B2Fe4MnP in Fmmm, Ni(Mn), 1 in 4 by PBEsol+DMFT -> maximum dynamically screened moment of a d shell in the paramagnetic state 1.556 μ_B, instantaneous d-shell moment (maximum over sites) 2.364 μ_B
D03 Fe3Si, Li(Si), 1 in 8 by PBEsol+DMFT -> maximum dynamically screened moment of a d shell in the paramagnetic state 2.243 μ_B, instantaneous d-shell moment (maximum over sites) 2.544 μ_B
AlCo8 in I4/mmm, (110) surface, 10.5 Å film by PBEsol+DMFT -> maximum dynamically screened moment of a d shell in the paramagnetic state 1.475 μ_B, instantaneous d-shell moment (maximum over sites) 1.800 μ_B, quasi-particle mass in units of the bare band mass 3.697
CuMnNaSe2 in Cm by PBEsol+DMFT -> maximum dynamically screened moment of a d shell in the paramagnetic state 4.747 μ_B, instantaneous d-shell moment (maximum over sites) 4.774 μ_B
Co2CuAl2 in R-3m, neutral Cu vacancy, 35-atom cell by PBEsol+DMFT -> maximum dynamically screened moment of a d shell in the paramagnetic state 0.604 μ_B, instantaneous d-shell moment (maximum over sites) 1.529 μ_B
Ba3NbO9Ti2 in P-3m1, V(O)^0 (next to 1 Nb and 1 Ti), 30-atom cell by PBEsol+DMFT -> maximum dynamically screened moment of a d shell in the paramagnetic state 0.384 μ_B, instantaneous d-shell moment (maximum over sites) 1.517 μ_B
Cl6HgMnRb2 in Fm-3m by PBEsol+DMFT (remark: not the ground state) -> maximum dynamically screened moment of a d shell in the paramagnetic state 4.818 μ_B, instantaneous d-shell moment (maximum over sites) 4.837 μ_B
Al2CoIr2NiZr2 in P-4m2, V(Co)^0, 32-atom cell by PBEsol+DMFT -> maximum dynamically screened moment of a d shell in the paramagnetic state 0.750 μ_B, instantaneous d-shell moment (maximum over sites) 1.542 μ_B
C2Mn2Sr in I4/mmm, (100) surface, 5.3 Å film by PBEsol+DMFT -> maximum dynamically screened moment of a d shell in the paramagnetic state 2.220 μ_B, instantaneous d-shell moment (maximum over sites) 2.757 μ_B
CrF6Tl2 in P-3m1, (10-11) surface, 10.4 Å film by PBEsol+DMFT -> maximum dynamically screened moment of a d shell in the paramagnetic state 2.872 μ_B, instantaneous d-shell moment (maximum over sites) 3.011 μ_B
F7KTi2 in Cmmm by PBEsol+DMFT -> maximum dynamically screened moment of a d shell in the paramagnetic state 0.980 μ_B, instantaneous d-shell moment (maximum over sites) 1.206 μ_B
CGaMnV in P-3m1, Ti(Mn), 1 in 8 by PBEsol+DMFT -> maximum dynamically screened moment of a d shell in the paramagnetic state 1.465 μ_B, instantaneous d-shell moment (maximum over sites) 2.319 μ_B
RuGa in P4/mmm, In substituting for Ga, under -1.5% of biaxial strain in the (001) plane, 25% In by PBEsol+DMFT -> maximum dynamically screened moment of a d shell in the paramagnetic state 0.167 μ_B, instantaneous d-shell moment (maximum over sites) 1.458 μ_B
Mn3Fe4 in R3 by PBEsol+DMFT (remark: doubtful: the result may owe much to the strain of another method's geometry) -> maximum dynamically screened moment of a d shell in the paramagnetic state 1.707 μ_B, instantaneous d-shell moment (maximum over sites) 2.571 μ_B
CoCuAl in F-43m by PBEsol+DMFT -> maximum dynamically screened moment of a d shell in the paramagnetic state 0.456 μ_B, instantaneous d-shell moment (maximum over sites) 1.480 μ_B
MoRh4 in I4/mmm by PBEsol+DMFT -> maximum dynamically screened moment of a d shell in the paramagnetic state 0.160 μ_B, instantaneous d-shell moment (maximum over sites) 1.770 μ_B, quasi-particle mass in units of the bare band mass 1.205
alpha-PbCl2-type F2Mn, V(F)^0 (3-fold site), 24-atom cell by PBEsol+DMFT (remark: not the ground state) -> maximum dynamically screened moment of a d shell in the paramagnetic state 4.928 μ_B, instantaneous d-shell moment (maximum over sites) 4.935 μ_B
MnFe2Pt2Ni5 in P4/mmm, Cu substituting for Ni (next to 4 Fe, 4 Ni and 4 Pt), 20% Cu by PBEsol+DMFT -> maximum dynamically screened moment of a d shell in the paramagnetic state 3.328 μ_B, instantaneous d-shell moment (maximum over sites) 3.529 μ_B
CaV4O10 in Pm by PBEsol+DMFT -> maximum dynamically screened moment of a d shell in the paramagnetic state 0.998 μ_B, instantaneous d-shell moment (maximum over sites) 1.612 μ_B
Pt3Ag2, (0001) film, about 12 Å thick, with Ru for the outermost Pt by PBEsol+DMFT -> maximum dynamically screened moment of a d shell in the paramagnetic state 0.815 μ_B, instantaneous d-shell moment (maximum over sites) 1.809 μ_B, quasi-particle mass in units of the bare band mass 1.710
AuNi2Pt3 in P4/mmm, (110) surface, 3.9 Å film by PBEsol+DMFT -> maximum dynamically screened moment of a d shell in the paramagnetic state 0.596 μ_B, instantaneous d-shell moment (maximum over sites) 1.079 μ_B, quasi-particle mass in units of the bare band mass 1.774
Co2MgZr3 in P4/mmm by PBEsol+DMFT -> maximum dynamically screened moment of a d shell in the paramagnetic state 0.462 μ_B, instantaneous d-shell moment (maximum over sites) 1.490 μ_B, quasi-particle mass in units of the bare band mass 1.428
Al7CoTa2Ti2 in Imm2, V(Ti)^0 (site 1 of 2), 24-atom cell by PBEsol+DMFT -> maximum dynamically screened moment of a d shell in the paramagnetic state 0.394 μ_B, instantaneous d-shell moment (maximum over sites) 1.631 μ_B
AuFe2Zr3, (101) surface slab, about 9 Å thick (on the ordered crystal's own axes) by PBEsol+DMFT -> maximum dynamically screened moment of a d shell in the paramagnetic state 0.413 μ_B, instantaneous d-shell moment (maximum over sites) 1.775 μ_B, quasi-particle mass in units of the bare band mass 1.330